Calculations on a surface Ti atom (bonded to 5 N, and to C of the adsorbate; 0.1 Å above the adsorbate-free surface's top heavy atom) beside the adsorbed product of the step AlMe2(OiPr) → AlMe(OiPr)* + Me* on bare TiN(100) (coverage 0.86 per nm²) with PBEsol ΔSCF on r2SCAN+rVV10 geometries (remark: its lab check passed, but had no case like this; the program warned about the relaxation's electronic state; the product may have lower forms) yield a ΔEB(Ti 2p3/2) relative to the substrate line of 0.19 eV.
With HSE06 ΔSCF on r2SCAN+rVV10 geometries, we obtain for a surface Ti atom (bonded to 5 O, and to N of the adsorbate; 0.7 Å below the adsorbate-free surface's top heavy atom; one of 2 alike) beside intact adsorbed SiMe2(NMe2)2 on bare anatase TiO2(101) (coverage 0.86 per nm²) (remark: its lab check passed, but had no case like this; less sure, as electrons probably drifted into a level that the hole pulls down; less sure for a transition metal in a compound) a ΔEB(Ti 2p3/2) relative to the substrate line of -0.13 eV.